DFT results

formula & system & functional & remark & nearest-neighbour distance from Ir [Å] \\
\hline
extra Ir atom in amorphous SiOₓ with x = 1.5 & q = -1, ensemble mean over amorphous models, lowest-energy site in each & r2SCAN & this method missed its lab check; the glass is a bond-switching model & 2.23 \\
Ir interstitial in a-Zn2SiO4 & q = +3, ensemble mean over amorphous models, lowest-energy site in each & r2SCAN & this method missed its lab check; a learned potential made the glass & 1.94 \\